Simulation summary

| compound | symmetry | case | theory | remark | result | measured |
|---|---|---|---|---|---|---|
| alpha-diarsenic tritelluride | C2/m, #12 | uniaxial [001] strain of +3%, laterally clamped | r2SCAN+D3(BJ) | doubtful | harmonic average of the effective mass of holes over crystal directions 0.494 m_e | unstrained As2Te3 (C2/m): hole mass 0.5 m_e |
| C$_{2}$F$_{3}$N | Cmc2$_{1}$, #36 | external pressure of 3 GPa | HSE06+D3 | - | length of lattice vector a 6.487 Å; cell length b 5.506 Å; c 8.140 Å; D$_{calc}$ 2.171 g/cm3; average nearest-neighbor distance 1.269 Å | - |
| GeO$_{6}$PbTi$_{2}$ | Fm$\bar{3}$m, #225 | external pressure of 8 GPa | DFT-PBEsol | - | volume per atom 11.3 Å³ per atom | - |
| Y3RhZn2 | P4/mmm | - | MS-B86bl | - | volume per atom 21.9 Å³ per atom | - |
| MgPb$_{2}$SnTe$_{4}$ | R$\bar{3}$m, #166 | - | DFT-r2SCAN | - | D$_{calc}$ 6.900 g/cm3; average nearest-neighbor distance 3.140 Å; length of lattice vector a 4.485 Å; c 44.25 Å; mean Mg-site bond distance (CN = 6) 3.039 Å | - |
| W2MoS6 | - | sheet | SCAN | - | CBM depth below vacuum 4.35 eV | - |
| ClISn | Pnma, #62 | - | optB88-vdW | - | volume per atom 30.2 Å³ per atom | - |
| Zn2Al2S2Se3 | P-3m1 | - | r2SCANh | - | theoretical direct band gap 1.793 eV | - |